DFT results

crystal & case & theory & remark & result \\
\hline
Si dangling bond (backed by one Ge, one O and one Si) with Al in place of the Si near the interface of HfO2/SiO2 on Si0.75Ge0.25(001) strained to Si & distance into Si$_{0.75}$Ge$_{0.25}$ from interface 1: 0.6 Å (upper (001) face of Si$_{0.75}$Ge$_{0.25}$, SiO$_2$ overlayer) & HISS & one site in one model; a hybrid's energy for a metal is a doubtful reference; not checked against measurements & passivation reaction energy (negative if exothermic) exchanging atoms with fcc Al and Si (Fermi level at mid-gap of Si0.75Ge0.25) -1.08 eV \\
Si dangling bond (backed by three O) with Al in place of the Si near the interface of SiO2 on Si(001) & 3.1 Å from interface 1 on the amorphous SiO$_2$ side & HSE & one site in one model; a hybrid's energy for a metal is a doubtful reference; not checked against measurements & passivation reaction energy (negative if exothermic) exchanging atoms with fcc Al and Si (Fermi level at mid-gap of Si) -1.70 eV \\